Computed values

When HfLiAu3Hg (Cm) is calculated with MACE-MPA-0 (machine-learned potential) (remark: doubtful: the cell and its end members may not have kept one structure), the mixing energy relative to HfAu4Hg and HfLi4Hg in the C2/m structure is -144.6 meV per atom.